Relaxed structures from a DFT study of the recoil ejection of HF from the surface of a rearranged form of amorphous SiO2 with free OH, then modified (added HF: 5.5 per nm²)

They can include metastable forms, forms that only their symmetry keeps from distorting, and reference structures, such as a clean host or a free molecule. Many lattices were held, and may come from another functional. Learned potentials proposed many of the starting structures, and made any amorphous part.

A slab (8 F, 16 H, 58 O and 29 Si atoms), relaxed in r2SCAN with the first 34 atoms held:
111
Lattice="12.0481 0 0 -0.1842 12.0409 0 0 0 25.4" pbc="T T F"
H 6.495 8.504 2
H 1.397 2.37 2.221
H 5.891 4.253 2.189
H 11.44 11.547 2.235
O 0.269 11.591 2.618
O 0.771 2.226 2.933
O 8.161 3.645 3.092
H 10.633 4.226 3.212
Si 6.606 3.958 3.436
Si 6.571 8.685 3.449
Si 0.771 0.764 3.654
O 7.192 10.182 3.743
H 2.94 4.14 3.884
Si 9.444 3.98 4.027
O 5.941 2.668 4.147
O 7.549 7.546 4.092
O 5.076 8.57 4.086
O 2.237 0.405 4.21
O 6.488 5.182 4.481
O 9.145 0.083 4.704
O 11.695 0.874 4.784
O 9.067 5.368 4.81
O 3.884 10.753 4.875
O 9.703 2.679 4.951
Si 7.654 6.183 4.968
Si 7.948 10.878 5
Si 3.326 0.06 5.346
Si 10.2 1.178 5.301
Si 4.285 9.267 5.312
O 8.806 9.659 5.647
O 2.968 8.441 5.835
O 6.863 11.426 6.101
O 5.329 9.28 6.562
O 2.308 11.819 6.685
Si 2.922 4.256 5.343
O 4.442 1.175 5.644
Si 5.319 2.526 5.633
O 2.761 5.824 5.678
O 1.725 3.378 6.022
O 4.324 3.751 5.978
O 7.331 6.425 6.531
O 6.532 2.576 6.685
Si 2.844 7.069 6.68
O 10.229 1.08 6.924
Si 9.15 9.519 7.264
Si 1.169 3.175 7.536
O 11.6 3.218 7.497
O 4.179 7.067 7.611
O 1.538 6.999 7.652
O 9.002 7.98 7.717
O 10.644 9.974 7.668
Si 6.998 11.544 7.72
O 8.897 3.172 7.859
Si 5.044 8.408 7.935
Si 10.305 2.347 7.955
Si 7.426 2.483 8.022
Si 7.707 7.055 7.962
O 8.065 10.396 8.107
Si 2.064 0.223 8.164
O 1.773 1.825 8.204
O 7.742 0.915 8.264
O 1.679 4.445 8.411
O 5.56 11.423 8.428
O 6.461 7.937 8.529
O 0.535 11.494 8.517
Si 1.277 5.938 8.838
O 4.179 9.329 8.961
Si 11.393 10.529 8.99
O 8.021 5.94 9.077
O 6.589 3.113 9.237
O 3.063 11.823 9.189
O 11.821 6.007 9.408
Si 4.374 10.895 9.381
O 10.554 1.921 9.479
O 0.009 9.326 9.866
O 10.398 11.39 9.911
F 2.222 6.329 10.064
Si 10.61 0.793 10.64
Si 6.183 3.574 10.728
Si 8.21 5.83 10.684
F 9.513 8.979 10.699
O 4.722 4.244 10.813
H 3.884 3.723 10.929
Si 11.282 5.949 10.935
O 4.782 10.958 10.939
O 9.759 5.491 10.995
H 1.886 2.296 11.06
H 8.883 8.322 11.059
O 7.254 4.669 11.246
O 2.387 3.079 11.334
O -0.004 1.063 11.386
O 7.94 7.245 11.434
Si 0.128 8.817 11.378
H 4.37 5.949 11.547
H 1.714 3.707 11.633
H 3.269 7.045 11.605
H 7.075 7.715 11.596
H 8.703 0.264 11.738
O 9.397 0.933 11.686
F 6.257 2.297 11.661
F 0.084 4.843 11.706
O 11.573 7.353 11.663
F 1.687 8.723 11.696
H 5.063 7.941 11.947
O 5.809 8.653 11.907
O 4.127 6.798 11.976
F 7.129 10.842 12.018
Si 5.66 10.239 12.078
H 0.099 0.675 12.263
F 11.621 9.85 12.432
F 5.057 10.636 13.478
